DFT results

Formula	Space group	Case	Method	Remark	Result
trigonal Cu3In	P-3m1	under 2 GPa	DFT (LDA)	-	volume 13.5 Å³/atom
monoclinic NbSb2	C2/m	-	DFT (r2SCAN)	doubtful	density of states within about 0.2 eV of the Fermi level 0.128 states/eV per atom
LaI2	-	two-dimensional crystal	DFT (r2SCAN)	-	energy of formation -1.78 eV/atom
BaSnO2S	P4/mmm	at 3 GPa	DFT (PBEsol)	-	volume 17.3 Å³/atom
Mo6CoAg	Pm-3	+1.6% biaxial strain in the (001) plane	SevenNet-l3i5 (machine-learned potential)	-	volume 15.7 Å³/atom
orthorhombic Nb3VO8	Cmmm	uniaxial [010] strain of -2%	DFT (r2SCAN)	not the ground state	lattice constant a 6.692 Å; lattice constant b 6.632 Å; lattice constant c 6.129 Å; density 5.588 g/cm³; mean distance to the nearest neighbour 1.985 Å; shortest distance from O to its first shell of neighbours 1.943 Å
tetragonal VO	I4/mmm	under 8 GPa	RPBE	-	net moment 0.00 μB/atom
Ca2NH	P-3m1	-	DFT (LDA)	without LO-TO splitting	top optical phonon 788 cm-1
NiO	-	two-dimensional crystal	DFT (r2SCAN)	-	work function 4.85 eV
rhombohedral Na2TaNbO6	R3	-	DFT (PBEsol)	-	lowest optical phonon at the zone centre (negative if imaginary) 66.36 cm⁻¹
Mo3S4Se2	-	two-dimensional crystal	HSE06@PBE	doubtful	electron affinity 3.29 eV
tetragonal LaPbAlTiO6	P42/mmc	-	DFT (PBEsol)	doubtful	mean electron mass 1.33 m_e